[DFT-LDA] rhombohedral AgAuLaPt (R3m) (remark: doubtful: it includes the strain energy of another functional's geometry): formation energy = -0.55 eV per atom
[SCAN+rVV10] cubic BaCa3Pd (Pm-3m): formation energy = -0.33 eV per atom
[SCAN] PdTeSe (Pmn21): formation energy = -0.31 eV per atom
[SevenNet-l3i5 (machine-learned potential)] CsZnScF6 (P312): formation energy = -3.23 eV per atom